Calculated properties

crystal; symmetry; functional; formation energy per atom [eV atom⁻¹]
CsAu3Se2; P-3m1; r2SCAN+rVV10; -0.48
SrCaSn; Pnma; HSE06; -0.74
TlGaTe2; I4/mcm; r2SCAN+rVV10; -0.44
glaserite K1.5Na0.5SO4; -; HSE06; -1.93
Ca5Sn2As6; Pbam; r2SCAN; -1.03
RhBe2; I4/mmm; PBE; -0.51
NaCu2S2; R-3m; r2SCAN+rVV10; -0.59
Tl2SiF6; F-43m; r2SCAN; -2.81
LiPd2In; I4/mmm; r2SCAN; -0.63
ordered Ga0.5Al0.5Se; R3m; optB88-vdW; -0.71
ZrSiSe; P4/nmm; r2SCAN; -1.21
BaMgSnS4; I222; r2SCAN+rVV10; -1.41
AuGaAl; F-43m; r2SCAN; -0.35
La2NiN2; I4/mmm; r2SCAN; -1.25
Li2Be3Te4; P-4m2; r2SCAN+rVV10; -0.60
Lu2RuZn; P4/mmm; r2SCAN; -0.43